First-principles data

An arsenic dopant on a sulfur site (site 1 of 7) in Mg₂Zn₆S₇Se [Pm, No. 6] (site fraction 1/14) was studied in LMBJ (remark: doubtful: the moment doesn't fit the electron count, so bands are partly filled on this k-mesh), where its net spin moment of the cell equals 0.778 μB and its largest spin moment on one atom equals 0.281 μB. A neutral vacant cesium site (site 1 of 2) in Cs₃KCl₄ [Cmmm, No. 65] (calculated in a cell of 32 atoms) was studied in r2SCAN+rVV10, where its net spin moment of the cell equals 1 μB and its largest spin moment on one atom equals 0.102 μB. Within HSE12, a vanadium dopant on a tantalum site in HfTaSnSe₆ [P3m1, No. 156] (site fraction 1/4) is found to have a net spin moment of the cell of 2 μB and a largest spin moment on one atom of 1.919 μB. Within r2SCAN+D3(BJ), a neutral In vacancy in In2Al5Sb7 [I-4m2] (28-atom cell) (remark: doubtful: the moment doesn't fit the electron count, so bands are partly filled on this k-mesh) is found to have a net spin moment of the cell of 0.898 μB and a largest spin moment on one atom of 0.096 μB. Within HSE, Pb substituting for In in InGeI3 [Cmcm] (1 in 6) (remark: doubtful) is found to have a net spin moment of the cell of 1 μB. Within r²SCAN, Mn substituting for Ca in Ca2Ga2O5 [Ima2] (1 in 8) is found to have a net spin moment of the cell of 5 μB and a largest spin moment on one atom of 4.358 μB. Within GGA-PBEsol, a neutral Cl vacancy in AcOCl [P4/nmm] (24-atom cell) is found to have a net spin moment of the cell of 0.999 μB and a largest spin moment on one atom of 0.030 μB. Within optB88-vdW+U+SOC, a gadolinium dopant on an indium site in delafossite CuInO₂ [R-3m, No. 166] (site fraction 1/7) is found to have a net spin moment of the cell of 6.954 μB, a largest spin moment on one atom of 6.790 μB and a largest orbital moment on one atom, in size of 0.010 μB. Nb substituting for Ti in NiCr2TiO6 [R3] (1 in 4) was studied in r2SCAN+rVV10, where its net spin moment of the cell equals 17 μB and its largest spin moment on one atom equals 2.612 μB. A neutral Sn-on-Na antisite (site 2 of 2) in Na2CdSnCl6 [R3] (30-atom cell) was studied in LDA (remark: doubtful), where its net spin moment of the cell equals 0.000 μB. A zinc dopant on a boron site in RaB₂PbO₆ [R-3, No. 148] (site fraction 1/8) was studied in DD-PBE0, where its net spin moment of the cell equals 1 μB and its largest spin moment on one atom equals 0.246 μB. Within GGA-PBEsol, a neutral Ga vacancy (site 2 of 4) in InGa4P5 [R3m] (30-atom cell) (remark: doubtful: the moment doesn't fit the electron count, so bands are partly filled on this k-mesh) is found to have a net spin moment of the cell of 0.563 μB and a largest spin moment on one atom of 0.117 μB.